Computed values

We ran r²SCAN+rVV10 on the band of the Si-O stretch of OH bonded to Si (mixed with the bend of OH bonded to Si; motion of the slab's own bonds; the lower in wavenumber of 2 such; one mode per cell) at the reacting site after the step O-SiMe3* + AlMe3 → O-AlMe2* + SiMe4 (earlier: SiMe3(NMe2) binds at O-H and loses NMe2 as HNMe2) on hydroxylated α-cristobalite SiO₂(101) (single silanols, 4.9 OH/nm²) (A_cell = 1.6 nm²) (remark: such values missed their lab check in r2SCAN+rVV10; the product may have lower forms) and found that its harmonic frequency is 929 cm^-1.